Computed values

tetragonal PdCu$_{2}$Zn$_{4}$ intermetallic in I4/mmm, #139
functional: r2SCAN
colour CIELAB (L*): 93
colour CIELAB (a*): -4
colour CIELAB (b*): 20
colour CIELAB (C*): 20

tetragonal SrRhBN in P4/nmm, #129
functional: r2SCAN
volume: 14.2 Å³ per atom

tetragonal Cs$_{2}$CaMgAs$_{2}$ (cesium calcium magnesium arsenide) in P$\bar{4}$m2, #115
functional: r2SCAN+rVV10
elastic constant (C11): 52.2 GPa
elastic constant (C12): 14.0 GPa
elastic constant (C13): 15.5 GPa
elastic constant (C33): 36.5 GPa
elastic constant (C44): 10.1 GPa
elastic constant (C66): 27.6 GPa

MgFePd14 in P4/mmm
functional: HSE06
calculated band gap: 0.00 eV

Li2NiCr(PO4)2 in P21/m
functional: r2SCAN+U
energy above hull: 56 meV/atom
density: 3.65 g/cm³

monoclinic CaZn$_{11}$Al intermetallic in C2/m, #12
functional: r2SCAN
formation energy: -0.15 eV per atom

monoclinic BaSiSe$_{3}$ in C2/m, #12
functional: HSE06
calculated least direct gap: 3.11 eV
calculated band gap with spin-orbit coupling: 2.98 eV

rhombohedral Pa$_{4}$AmO$_{10}$ (protactinium americium oxide) in R$\bar{3}$m, #166
functional: r2SCAN
site moments (Am): 5.66 μB

ScNiCu2 in I4/mmm
functional: r2SCAN
elastic constant (C11): 166 GPa
elastic constant (C12): 128 GPa
elastic constant (C13): 106 GPa
elastic constant (C33): 193 GPa
elastic constant (C44): 73.8 GPa
elastic constant (C66): 11.7 GPa

rhombohedral Y$_{2}$Ti$_{2}$Co$_{15}$ intermetallic in R$\bar{3}$m, #166
functional: r2SCAN
magnetisation: 1.00 T
spin polarisation at Fermi level: -40 %

trigonal VMnFe intermetallic in P3m1, #156
functional: r2SCAN
shear modulus: 74.9 GPa
Young's modulus: 185 GPa
Poisson ratio: 0.24
density: 7.17 g/cm³
hydrostatic bulk modulus: 117 GPa
universal anisotropy index: 0.09

tetragonal K$_{2}$LiRuF$_{6}$ (potassium lithium ruthenium fluoride) in I4/mmm, #139
functional: r2SCAN
mean Bader charge (K): 0.90 e
mean Bader charge (Li): 0.93 e
mean Bader charge (Ru): 1.77 e
mean Bader charge (F): -0.75 e

LiTl2CuTe2 in Ibam
functional: r2SCAN+rVV10
electron mass (along b): 0.17 m_e
electron mass (along c): 0.21 m_e
electron mass (along a): 0.36 m_e

cubic Cs$_{2}$ZnPdF$_{6}$ (cesium zinc palladium fluoride) in Fm$\bar{3}$m, #225
functional: r2SCAN
mean field temperature: 38 K
Curie Weiss temperature: -113 K
magnon bandwidth: 20 meV
fastest magnon speed: 13 km/s

tetragonal Sr$_{10}$MgRu$_{4}$O$_{20}$ (strontium magnesium ruthenium oxide) in I4/m, #87
functional: r2SCAN
magnetic moment: 0.00 μB per atom

orthorhombic Au$_{2}$MnGe (gold manganese germanide) in Pmma, #51
functional: r2SCAN
mean Bader basin volume (Au): 21.1 Å³
mean Bader basin volume (Mn): 11.1 Å³
mean Bader basin volume (Ge): 17.6 Å³